Q: What does HSE06 give for InAlCl4 (P21/c)?
A: The computed smallest direct gap is 4.87 eV.

Task: estimate the r2SCAN+U result for tetragonal Tl$_{2}$CuMnCl$_{6}$ (P4/mnc, no. 128).
Answer: calculated density 5.03 g/cc and energy above the lowest-energy combination of other phases 11 meV atom⁻¹

Q: What does r2SCAN+rVV10 give for Na2PdTe2 (Immm)?
A: The calculated density is 5.06 g/cc, the energy above the lowest-energy combination of other phases is 47 meV atom⁻¹, the cohesive energy of the solid is 3.11 eV/atom and the density of states at the Fermi level is 0.06 per eV per atom.

Q: What does PBEsol+U+V (U and V by linear response) give for Na2CuFe2O6 (C2) (element: Fe)?
A: The PBEsol+U+V max. site moment is 3.88 Bohr magnetons.